DFT results

At the TPSS level, As_Se in Sn3SeTe2 in P-3m1 (1 in 4) (remark: doubtful: it includes the strain energy of another functional's geometry) shows a substitution energy of 0.88 eV. At the r2SCAN+rVV10 level, Se_i^{×} in ordered In0.5Ga0.5S0.125Se0.875 in P1 (32-atom cell, from the pure elements) shows a defect formation energy of 0.42 eV.